Calculated properties

ReTe2 (P-1) / AMSET without the carriers' screening of phonons (r2SCAN's bands fitted to HSE06's, with spin-orbit coupling) / peak power factor with holes at 600 K by AMSET along the best axis 42.6 μW/(cm K²) / conductivity with 10¹⁹ holes per cm³ at 600 K by AMSET 51 S/cm / mobility with 10¹⁹ holes per cm³ at 600 K by AMSET 32 cm²/(V s)